Computed values

solid Zn(C14H24N)(Et) (C14H24N has SMILES Cc1c(C)c(C)[c-](CCCN(C)C)c1C), molecular crystal, space group Pna21, 4 formula units per primitive cell by rev-vdW-DF2 (remark: this method missed its lab check on differences between like compounds; the molecule's bonding changes as it leaves the crystal; this functional's sublimation energies depend on the pseudopotentials) -> magnitude of the static lattice energy (vibrations neglected) 120.4 kJ/mol, latent heat of sublimation at 298 K, estimated by subtracting 2RT from the static energy 115.4 kJ/mol, E(unrelaxed isolated molecule) − E(crystal per molecule) 126.5 kJ/mol, negative of the monomer deformation energy in the crystal (−E_def) -6.2 kJ/mol
isolated neutral Ni–Re atom pair, lowest-energy state found, with respect to the isolated atoms by scalar-relativistic CCSD(T) (remark: not checked against measurements) -> interaction energy at a separation of 0.35 Å 7472.6 eV, interaction energy at a separation of 0.9 Å 237.1 eV
aqueous Ga-As scission with OH⁻ as the etching species (Ga(OH)2(H2O)-AsH2 cluster for GaAs), hydrolytic pathway, 1 M etchant, 2 added explicit waters by PBE0-D3(BJ)/SMD//B3LYP-D4 (remark: this method missed its lab check; the metal has fewer neighbors than in many solids, so may react far more easily than its film; the metal may hold too few waters; ωB97M-V's barriers on metals are below measured ones) -> Δ‡G at 25 °C (greatest increase from the reactants or any preceding local minimum) 90.9 kJ/mol, log10(k_Eyring/s⁻¹) per bond at 25 °C with 1 mol/L etchant -3.1
a-SiO2 surface at a coverage of 4.1 OH/nm², band of the wag of CH2 bonded to two C (one mode per cell) at the reacting site after the step O-H* + Si(nPr)(OMe)3 → O-Si(nPr)(OMe)2* + MeOH, lateral cell size 1.5 nm² by rev-vdW-DF2 (remark: not checked against measurements; one small patch, and a learned potential made the glass; the product may have lower forms) -> IR intensity per cell from the dynamic dipole normal to the surface 3.0 km/mol